DFT results

Formula & Symmetry & Case & Functional & Remark & Result \\
\hline
InGa3S4 & P3m1, #156 & - & PBE+D3(BJ) & - & V/N 22.7 Å³ per atom \\
KYBiTaO6 & P4mm, #99 & - & PBE & - & electron effective mass m* 0.47 mₑ \\
alpha-Ta2C & P-3m1 & at 15 GPa & SCAN & - & average DOS within approximately ±0.2 eV of the Fermi level 0.218 states/eV per atom \\
SiGe15 & P3m1 & +1% biaxial strain in the (0001) plane & SevenNet-l3i5 (machine-learned potential) & - & total energy per atom referenced to zero strain 1.624 meV/atom; mean in-plane stress σ_∥ (positive = tensile) 1.079 GPa \\
Nb2HfO6 & P42/mnm, #136 & - & PET-OMat-S (machine-learned potential) & - & incompressibility 212 GPa \\
PbI2 (plumbous iodide) & - & atomically thin sheet, under an in-plane biaxial strain of -1% & PBE & without LO-TO splitting & highest Γ-point phonon frequency 118 cm⁻¹ \\
TaVSe5 & Pm, #6 & at p = 1 GPa & PET-OMat-S (machine-learned potential) & - & V/N 24.7 Å³ per atom \\
YPdZnAl & F-43m & - & MACE-MPA-0 (machine-learned potential) & without LO-TO splitting & highest Γ-point phonon frequency 209 cm⁻¹ \\
K2CuSbCl6 & Fm-3m, #225 & - & PBEsol & - & V/N 26.0 Å³ per atom \\
AgCl (silver monochloride) & Fm-3m, #225 & constrained to the AgBr lattice & PBE & - & mean nearest-neighbour distance 2.919 Å; average distance from the Cl site to its 6 nearest neighbors 2.919 Å \\
BaLaPd4As4 & C2/m, #12 & - & PBEsol & - & average DOS within approximately ±0.2 eV of the Fermi level 0.387 states/eV per atom \\
SiGe & R-3m, #166 & - & PBEsol & - & formation energy per atom 0.02 eV/atom \\